Computed values

Compound & Space group & Case & Method & Remark & Result \\
\hline
In5Ga2P4As3 & Cm, #8 & neutral phosphorus vacancy (site 4 of 4), 42-atom cell, μi = μi(pure element) & HSE06 & doubtful: it includes the strain energy of another functional's geometry & defect formation enthalpy ΔHf 3.13 eV \\
1T-PtS2 & P-3m1 & Re substituting for Pt, 1 in 9 & LDA & - & M_tot per cell 3 μ_B; largest on-site spin moment 1.669 μ_B \\
CoZnSnO4 & Imma, #74 & neutral tin antisite on the cobalt site, cell size N_atoms = 28 & PBE0 & doubtful: the moment doesn't fit the electron count, so bands are partly filled on this k-mesh & M_tot per cell 7.75 μ_B; largest on-site spin moment 2.634 μ_B \\
MoNbAs3 & C2/m, #12 & - & r2SCAN+SOC & - & density of states within about 0.4 eV of the Fermi energy 0.445 states/eV per atom \\
Al3BNP3 & Cm & (010) surface, 7.0 Å film & r2SCAN+D4 & - & surface energy per unit area 0.76 J/m² \\
MgCd3STe3 & R3m & - & SCAN+rVV10 & - & average electron effective mass 0.13 m0 \\
CoNi2Al2 & - & film with its surfaces parallel to the (10-11) planes, thickness ≈ 9 Å, indices referred to the ordered cell, In substituted for the outermost Al & r2SCAN & doubtful & spin polarization around the Fermi energy -42.69 %; largest on-site spin moment 1.656 μ_B \\
IrCo2NiGa4(11-20) surface & R-3m, #166 & thickness t = 6.2 Å & r2SCAN & - & surface energy per unit area 1.42 J/m² \\